Calculated properties

| Formula | Space group | Case | Method | Remark | Result |
|---|---|---|---|---|---|
| Ga$_2$Al$_3$O$_8$ | C2/m, No. 12 | - | DFT (LDA) | doubtful: it includes the strain energy of another functional's geometry | energy of formation -2.80 eV per atom |
| Ge6SSeTe4 | P3m1 | -2% (0001) biaxial strain | rVV10 | - | energy relative to the unstrained cell 5.730 meV/atom; mean in-plane stress, positive in tension -1.691 GPa |
| VSn$_3$S$_5$Se$_3$ | Pm, No. 6 | - | HISS | - | net moment 0.08 μB per atom |
| NaCd$_2$AlSe$_4$ | I$\bar{4}$, No. 82 | 2 GPa | DSH | - | calculated smallest direct gap 3.132 eV |
| CaZn$_2$GaSi | I4mm, No. 107 | at the lattice parameters of SrZn$_2$GaSi | LDA (VWN) | - | calculated band gap 0.00 eV |
| Th4N4BrCl3 | I4mm | - | DFT-r2SCAN | - | static permittivity 22.7 |
| Li$_8$PoTe$_3$ | Pm$\bar{3}$m, No. 221 | - | PET-MAD-S 1.6 (machine-learned potential) | - | bulk modulus 26 GPa |
| Ag$_2$HgGeTe$_4$ | I$\bar{4}$2m, No. 121 | +1.5% biaxial strain in (100), no Poisson relaxation | DFT-r2SCAN | - | energy relative to the unstrained cell 3.990 meV/atom; mean in-plane stress, positive in tension 1.278 GPa |
| LiAg$_3$ | Pm$\bar{3}$m, No. 221 | - | rVV10 | without LO-TO splitting | top optical phonon 275 cm⁻¹ |
| SrRu2O6 | P-31m | - | DFT-PBEsol | - | energy of formation -1.55 eV per atom |
| SrZnAgSn$_2$ | I$\bar{4}$m2, No. 119 | - | WC | - | energy of formation -0.38 eV per atom |
| Ta$_2$NbWC$_3$ | R3m, No. 160 | - | OFR2 | - | density of states within about 0.2 eV of the Fermi level 0.356 states/eV per atom |
| TiPd2Sb | P4/mmm | - | HISS | - | calculated band gap 0.00 eV |
| SnPdBaSi2 | I4mm | at the lattice parameters of BaPdGeSi2 | WC | - | calculated band gap 0.00 eV |
| CsBrCl$_2$ | R$\bar{3}$m, No. 166 | - | DFT-PBEsol | without LO-TO splitting | top optical phonon 273 cm⁻¹ |
| Cs4Li4Te3Se | I4mm | - | PET-MAD-S 1.6 (machine-learned potential) | without LO-TO splitting | top optical phonon 320 cm⁻¹ |